Simulation summary

We ran HSE06 on NaReO4 in I41/a and found that its net magnetization is 0.00 μB/atom. When AgNa5I4 in I4/mmm is calculated with strained cells' levels (r²SCAN, without spin-orbit coupling), the DP constant for holes is 1.0 eV. We ran a learned potential, quasi-harmonic to first order, on a structure that the potential relaxed and DFT didn't on Zr4NaSe8 in R-3m and found that its MLIP-predicted CLTE at T = 300 K, averaged over the three axes is 17.8 ppm/°C, its thermodynamic Grüneisen parameter at 300 K computed with a machine-learned interatomic potential is 0.692, its thermal pressure coefficient at 300 K from a machine-learning potential is 1.05 MPa/K, its MLIP-predicted coefficient of thermal expansion α_a at 300 K is 11.2 ppm/°C, its linear thermal expansion coefficient along the b axis at 300 K from a machine-learned potential is 11.2 ppm/°C and its thermal expansion coefficient along the c axis at 300 K from a machine-learned potential is 31.0 ppm/°C. When tantalum(IV) sulfide in P6_3/mmc is calculated with r2SCAN (remark: the magnetic order is undecided), the highest magnetic moment on any atom is 0.33 μB, the volume magnetization μ_0M is 0.14 T, the modulus of the electron spin polarization P(E_F) is 55 % and the energy of the lowest non-ferromagnetic order relative to the ferromagnetic state is 1 meV per magnetic atom. We ran at 0 K, r²SCAN+rVV10 on zinc-blende cadmium(II) sulfide in F-43m and found that its largest component of the clamped Pockels tensor is 3.64 pm/V, its maximum clamped electro-optic figure of merit n³r is 46.8 pm/V and its maximum clamped n³r/ε (ε along the applied field) is 5.26 pm/V. We ran r2SCAN on a (103)-oriented HgY3S surface in Pnma and found that its specific surface energy is 1.07 J m-2. When BEL in C2/c is calculated with HSE06, the volume is 11.3 A^3/atom. When GaCrB2O6 in R-3 is calculated with r²SCAN+U, the G is 122 GPa and the elastic modulus is 308 GPa. We ran r2SCAN on Hf6ON in R-3 and found that its formation enthalpy is -1.25 eV/atom. When LuAl3C3 in Pbca is calculated with r²SCAN+rVV10, the bulk modulus K is 175 GPa. When disodium trititanate in P2_1/m is calculated with Meep, on r²SCAN with the gap of HSE06, the flat-lens zone efficiency η under 532 nm illumination is 30.3 %. We ran r2SCAN on a (20-1)-oriented Cs3GeTe3 surface in C2/c (remark: perhaps lowered by a distortion) and found that its specific surface energy is 0.22 J m-2.